Calculated properties

Crystal & System & Functional & Result \\
\hline
Cl-modified hydroxylated m-HfO$_{2}$($\bar{1}$11) (2.3 terminal + 2.3 bridging OH/nm², 3.1 OH/nm² replaced by Cl) & recoil ejection of Hf from the surface, Hf kicked along the outward surface normal with 20.13 eV, bonded by 5 Hf-O and 2 Hf-Cl bonds, 1.83 Å beneath the topmost atom, 1.31 nm² supercell, T = 0 K, single trajectory & r2SCAN molecular dynamics & angle of departure from the surface normal as the recoiling HfCl$_{2}$O comes clear 44 degrees; surface-parallel component of the HfCl$_{2}$O translational energy at escape 0.87 eV; kinetic energy of the HfCl$_{2}$O group about its centre of mass as it comes free 2.46 eV; slab kinetic energy as HfCl$_{2}$O clears the surface 2.68 eV; largest substrate-atom displacement u$_{max}$ at the instant the emitted HfCl$_{2}$O gets clear 0.81 angstrom \\
monolayer of MoS2, then modified (S replaced by Cl: 8.6 per nm²) & recoil ejection of MoCl from the surface, kick along the outward normal to the group MoCl as a whole with ligands that it shared with its neighbours, which has 3 Mo-S, 2 Mo-Cl and 2 Cl-Mo bonds to the surface and whose Mo lies 1.97 Å below the highest atom, 1.40 nm² cell at 0 K, one trajectory after a recoil of 12.84 eV & r2SCAN molecular dynamics & angle of departure from the surface normal as the recoiling MoCl$_{2}$ comes clear 1 degrees; surface-parallel component of the MoCl$_{2}$ translational energy at escape 0.00 eV; kinetic energy of the MoCl$_{2}$ group about its centre of mass as it comes free 0.90 eV; slab kinetic energy as MoCl$_{2}$ clears the surface 1.71 eV; largest substrate-atom displacement u$_{max}$ at the instant the emitted MoCl$_{2}$ gets clear 0.93 angstrom \\
H-modified Al(111) (14.5 H nm⁻² added to the bare surface) & recoil ejection of AlH from the surface, individual trajectory after a 4.146 eV surface-normal kick toward the vacuum on AlH as a whole, linked to the slab by 3 Al–H bonds, its Al located 1.58 Å below the uppermost atom, 0.83 nm² cell at 0 K & r2SCAN molecular dynamics & angle of departure from the surface normal as the recoiling AlH$_{4}$ comes clear 8 degrees; surface-parallel component of the AlH$_{4}$ translational energy at escape 0.01 eV; kinetic energy of the AlH$_{4}$ group about its centre of mass as it comes free 0.17 eV; slab kinetic energy as AlH$_{4}$ clears the surface 0.19 eV; largest substrate-atom displacement u$_{max}$ at the instant the emitted AlH$_{4}$ gets clear 0.47 angstrom \\
rearranged form of fluorinated β-Ga2O3(010), with terminal F and bridging F & recoil ejection of GaF from the surface, single trajectory, E$_{recoil}$ = 14.49 eV, GaF with its bridging ligands kicked collectively along the outward normal, 2 Ga–O + 3 Ga–F + 1 F–Ga bonds to the surface, Ga depth 1.57 Å below the top atom, cell area 1.37 nm², 0 K & r2SCAN molecular dynamics & angle of departure from the surface normal as the recoiling GaF$_{4}$ comes clear 4 degrees; surface-parallel component of the GaF$_{4}$ translational energy at escape 0.01 eV; kinetic energy of the GaF$_{4}$ group about its centre of mass as it comes free 1.64 eV; slab kinetic energy as GaF$_{4}$ clears the surface 1.11 eV; largest substrate-atom displacement u$_{max}$ at the instant the emitted GaF$_{4}$ gets clear 0.37 angstrom \\